Task: estimate the DFT (r2SCAN) result for Bi1 Cu1 Ge1 [P3m1, trigonal].
Answer: frequency of the lowest Γ-point optical mode (negative values denote imaginary frequencies) 90.14 cm⁻¹

Q: What does DFT-PBEsol give for As2 Na4 Zn1 [R3̄m, rhombohedral] (biaxial ε∥ = -0.8%, (0001) plane)?
A: The frequency of the lowest Γ-point optical mode (negative values denote imaginary frequencies) is 36.23 cm⁻¹.

Task: estimate the SevenNet-l3i5 (machine-learned potential) result for ScInN2 [P-4m2].
Answer: frequency of the lowest Γ-point optical mode (negative values denote imaginary frequencies) 152.2 cm⁻¹

Task: estimate the PET-OMat-S (machine-learned potential) result for Ta5 Zr1 [Cmmm, orthorhombic].
Answer: frequency of the lowest Γ-point optical mode (negative values denote imaginary frequencies) 52.01 cm⁻¹

Task: estimate the DFT (r2SCAN) result for C1 Si7 [Pmm2, orthorhombic] (uniaxial strain ∥ [010]: +2.4%).
Answer: frequency of the lowest Γ-point optical mode (negative values denote imaginary frequencies) 143.7 cm⁻¹

Task: estimate the rVV10 result for HfO2 [P-3m1].
Answer: frequency of the lowest Γ-point optical mode (negative values denote imaginary frequencies) 261.9 cm⁻¹

Task: estimate the DFT-PBEsol result for Hf1 N4 Ta1 Ti2 [Cmmm, orthorhombic].
Answer: frequency of the lowest Γ-point optical mode (negative values denote imaginary frequencies) 104.9 cm⁻¹

Task: estimate the MACE-MPA-0+D3(BJ) (machine-learned potential) result for Hf1 S3 Se3 Zr2 [P3m1, trigonal].
Answer: frequency of the lowest Γ-point optical mode (negative values denote imaginary frequencies) 15.54 cm⁻¹

Q: What does PET-OMat-S (machine-learned potential) give for LaPtSb [F-43m]?
A: The frequency of the lowest Γ-point optical mode (negative values denote imaginary frequencies) is 83.39 cm⁻¹.

Task: estimate the PET-OMat-S (machine-learned potential) result for Cs1 La1 Se2 [P3̄m1, trigonal].
Answer: frequency of the lowest Γ-point optical mode (negative values denote imaginary frequencies) 36.95 cm⁻¹, orientation-averaged phonon thermal conductivity at 300 K 1.466 W m-1 K-1, lattice thermal conductivity κ⊥ (normal to c) at 300 K 1.756 W m-1 K-1, lattice thermal conductivity in the c direction at 300 K 0.886 W m-1 K-1 and orientation-averaged phonon thermal conductivity at 300 K for isotopically pure material 1.472 W m-1 K-1

Q: What does hybrid DFT (HSE06) give for C3 Mo1 Ta1 W1 [P6̄, hexagonal] (using the WMoCrC₃ cell parameters)?
A: The frequency of the lowest Γ-point optical mode (negative values denote imaginary frequencies) is 193.1 cm⁻¹.

Task: estimate the hybrid DFT (HSE06) result for WPd2Ag [P4/mmm] (+1.5% biaxial strain in the (001) plane, other dimensions held).
Answer: frequency of the lowest Γ-point optical mode (negative values denote imaginary frequencies) 84.17 cm⁻¹

Q: What does DFT-PBEsol give for Ga1 In3 P1 Sb3 [R3m, rhombohedral] (at a pressure of 2 GPa)?
A: The frequency of the lowest Γ-point optical mode (negative values denote imaginary frequencies) is 25.14 cm⁻¹.

Task: estimate the optB88-vdW result for 3R-niobium diselenide [R3m, rhombohedral] (uniaxial strain ∥ [112̄0]: -0.5%).
Answer: frequency of the lowest Γ-point optical mode (negative values denote imaginary frequencies) 126.7 cm⁻¹

Q: What does DFT (r2SCAN) give for Mg5 Se2 Te4 Zn1 [P3m1, trigonal]?
A: The frequency of the lowest Γ-point optical mode (negative values denote imaginary frequencies) is 24.72 cm⁻¹.

Task: estimate the HSE06+D3 result for TlSiS3 [P-31m].
Answer: frequency of the lowest Γ-point optical mode (negative values denote imaginary frequencies) 26.38 cm⁻¹